- lanthanum yttrium selenide (La₃Y₅Se₈) in R3̄m: r2SCAN+rVV10 ε_1 at 633 nm -3.7, optical dielectric constant (imaginary part, 633 nm) 3.0
- silver chromium titanium sulfide (AgCrTiS₄) in I2₁2₁2₁: r2SCAN principal component of the electric field gradient at the silver site -1.83 ×10²¹ V/m², η_Q(Ag) 0.44, principal component of the electric field gradient at the chromium site -0.95 ×10²¹ V/m², η_Q(Cr) 0.27, unsigned quadrupole coupling constant (QCC) of Cr 3.45 MHz, max. NQR freq. (Cr) 1.75 MHz
- Pb3Zn3PoO6(PO4)2 in P321: r2SCAN average volume of lead atoms by Bader partitioning 22.6 Å³, average volume of zinc atoms by Bader partitioning 10.2 Å³, average volume of phosphorus atoms by Bader partitioning 2.9 Å³, average volume of polonium atoms by Bader partitioning 11.6 Å³, average volume of oxygen atoms by Bader partitioning 14.9 Å³
- sodium silver bismuth chloride (NaAgBiCl₅) in C2/c: r2SCAN+rVV10 formation energy per atom -1.27 eV atom⁻¹
- barium bismuth arsenide (Ba₄Bi₅As₂) in P2/m: r2SCAN+rVV10 ε_1 at 633 nm -3.5, optical dielectric constant (imaginary part, 633 nm) 10
- intermetallic ScW₂Fe₉ in R3̄m: r2SCAN N(E_F) with SOC 0.57 per eV per atom, cohesion energy calculated with SO coupling 4.96 eV atom⁻¹
- C16H10O6 in P21/c: r2SCAN E_g (r2SCAN, no SOC) 3.77 eV
- potassium chromium molybdenum nitride (K₂CrMoN₄) in P1: r2SCAN average volume of potassium atoms by Bader partitioning 19.9 Å³, average volume of chromium atoms by Bader partitioning 8.8 Å³, average volume of molybdenum atoms by Bader partitioning 12.3 Å³, average volume of nitrogen atoms by Bader partitioning 18.0 Å³
- Rb₂SnCl₂F₂ in I4/mmm: r2SCAN+rVV10 shortest Sn–F bond length 2.34 Å, shortest Sn–Cl bond length 2.85 Å, shortest Rb–F bond length 3.21 Å
- intermetallic La₃RhGa in C2/m: r2SCAN principal component of the electric field gradient at the rhodium site -16.5 ×10²¹ V/m², η_Q(Rh) 0.08, principal component of the electric field gradient at the gallium site -2.96 ×10²¹ V/m², η_Q(Ga) 0.24, unsigned quadrupole coupling constant (QCC) of Ga 12.2 MHz, max. NQR freq. (Ga) 6.17 MHz
- scandium zirconium rhodium germanide (Sc₂ZrRh₃Ge₃) in Amm2: r2SCAN colour parameter L* 74, CIELAB red-green coordinate a* 2, CIELAB yellow-blue coordinate b* -3, CIELAB chroma C* 4
- Rb2CdThSe4 in P2/m: r2SCAN+rVV10 centroid of the occupied Th 5f PDOS (E_VBM = 0) -1.14 eV, Se 4p electron count per atom (filled states) 4.9, centroid of the occupied Se 4p PDOS (E_VBM = 0) -1.58 eV
- sodium protactinium plutonium telluride (Na₂PaPuTe₄) in P2/m: r2SCAN+rVV10 average volume of sodium atoms by Bader partitioning 10.1 Å³, average volume of protactinium atoms by Bader partitioning 24.2 Å³, average volume of plutonium atoms by Bader partitioning 23.8 Å³, average volume of tellurium atoms by Bader partitioning 47.6 Å³
- C7H6ClN5 in P21/c: r2SCAN+rVV10 shortest H–N bond length 1.02 Å, shortest C–H bond length 1.08 Å, shortest N–N bond length 1.28 Å, shortest C–N bond length 1.33 Å, shortest C–C bond length 1.38 Å, shortest C–Cl bond length 1.72 Å
- Yb₂S₃ (ytterbium(III) sulfide) in R3̄c: r2SCAN interband part of Im ε(ω) at a photon energy of 3 eV 0.31, interband part of Im ε(ω) at a photon energy of 5 eV 6.1
- yttrium platinum indium silicide (Y₂Pt₃InSi₄) in P4̄m2: r2SCAN elastic shear modulus 47.0 GPa, modulus of elasticity 127 GPa, transverse contraction ratio 0.35, D_calc 9.17 g/cm³, bulk modulus 143 GPa, universal elastic anisotropy index 0.37
- intermetallic Sr₄Cu₂Al₃ in C2/m: r2SCAN orbital-resolved DOS at E_F for Sr 4d (eV⁻¹ per Sr atom) 0.66, orbital-resolved DOS at E_F for Cu 3d (eV⁻¹ per Cu atom) 0.10, orbital-resolved DOS at E_F for Al 3p (eV⁻¹ per Al atom) 0.50
- Ti2Fe2RhIrGa2 in P-4m2: r2SCAN avg. Bader charge (Ti) 1.46 e, avg. Bader charge (Fe) -0.28 e, avg. Bader charge (Rh) -1.28 e, avg. Bader charge (Ir) -1.68 e, avg. Bader charge (Ga) 0.30 e
- Tl₂NiCl₂F₂ in C2/m: r2SCAN+U+rVV10 cell volume per atom 20.9 Å³/atom
- lanthanum gold arsenide (LaAu₂As₂) in I4/mmm: r2SCAN N(E_F) with SOC 0.41 per eV per atom
- CaAl2Se2S2 in Cccm: r2SCAN B/G 1.84, longitudinal sound velocity v_L 4.72 km s⁻¹, transverse elastic wave velocity v_t 2.65 km s⁻¹, mean sound speed 2.95 km s⁻¹, Debye characteristic temperature 306 K, κ_ph,min 0.68 W/m·K
- intermetallic Sc₄Co₂NiGa in R3̄m: r2SCAN ρλ figure of merit along the worst transport axis 23.9 ×10⁻¹⁶ Ω m², current spin polarization 63 %
- MgF₂ (magnesium fluoride) in Imma: r2SCAN electron density-of-states effective mass 0.67 m0, effective density of states at the conduction band edge at room temperature 1.4e+19 cm^-3, energy separation between the two lowest conduction bands 4.63 eV, m_h* 10 m0, m*_DOS,h 18 m0, N_V (300 K) 1.8e+21 cm^-3
- scandium cobalt arsenide (Sc₂CoAs) in P2₁/m: r2SCAN formation energy per atom -0.81 eV atom⁻¹